First-principles data

We ran r²SCAN on CaIr6In6 (space group Immm) and found that its color coordinate L* is 80, its CIELAB a* (+ red, − green) is -3, its b* is 7 and its chroma C* is 7.
We ran r²SCAN+rVV10 on Y6PdSb2 (space group P-62m, No. 189) (remark: metallic, and in good metals electrons carry most of the heat) and found that its Pugh's ratio B/G is 1.77, its longitudinal sound velocity is 4.44 km/s, its speed of sound (transverse waves) is 2.52 km/s, its mean acoustic wave velocity is 2.80 km/s, its T_Debye is 277 K and its amorphous limit of the lattice thermal conductivity is 0.58 W/mK.
We ran HSE06 on Rb2KTmF6 (space group C2/m) (remark: 4f levels left out) and found that its theoretical E_gap is 8.52 eV.
We ran r²SCAN on MnNi9Ge2 (space group P4/mmm, No. 123) and found that its unscreened free-carrier plasma energy ħω_p is 3.15 eV, its lowest of the three principal unscreened plasma energies is 3.05 eV, its position of the lowest plasmon resonance is 17.29 eV, its localised surface plasmon Q factor (−ε1/ε2) for 633 nm light is 0.39, its solar absorptance of an opaque sample is 35 % and its light transmittance τv of a 10 nm layer is 19 %.
When Cd3AsI3 (space group Pm, No. 6) is calculated with r²SCAN+rVV10 shifted to the HSE06 gap, the refractive index in the long-wavelength limit is 2.34, the ε_inf is 5.46, the RI at 589 nm is 2.62, the long-wavelength birefringence is 0.026, the birefringence at 589 nm is 0.121 and the E_onset (direct absorption, α = 1/μm) is 1.97 eV.
We ran r²SCAN on Na4Zn2SnGe (space group Amm2, No. 38) and found that its 3d-projected local density of states at the Fermi level per eV per zinc atom is 0.001, its 5s-projected local density of states at the Fermi level per eV per tin atom is 0.002, its 5p-projected local density of states at the Fermi level per eV per tin atom is 0.13, its 4s-projected local density of states at the Fermi level per eV per germanium atom is 0.005 and its 4p-projected local density of states at the Fermi level per eV per germanium atom is 0.12.
When Zr2ZnGa9 (space group P4/mmm, No. 123) is calculated with r²SCAN, the cell volume per atom is 17.1 Å^3/atom.
When Ca3Mg2Au4 (space group C2/m, No. 12) is calculated with r²SCAN, the volume-normalized absorption cross section of a small nanosphere in water (400–700 nm) is 33 μm²/μm³ and the volume-normalized absorption cross section of a small nanosphere in water (700–1350 nm) is 5.2 μm²/μm³.